## amorphous SiO₂ surface with an OH density of 4.1 nm⁻², HfCl4 adsorbed on a full inhibitor layer of benzotriazole (bound by benzotriazole + OH* → C6H4N3* + H2O; 2.1 per nm²), less one molecule per cell,, 1.45 nm² surface unit cell
transition-state theory on optB88-vdW//r2SCAN+rVV10 results
remark: not checked against measurements; one patch of a glass that a learned potential made; the reference layer relaxed to a lower form; the slab has a lower form; with estimated vibrations
Arrhenius desorption activation energy of the intact molecule at 250 °C: 1.37 eV
lg(k_des/s⁻¹), molecular desorption, T = 150 °C: 0.8
lg(k_des/s⁻¹), molecular desorption, T = 250 °C: 3.9
lg(k_des/s⁻¹), molecular desorption, T = 350 °C: 6.0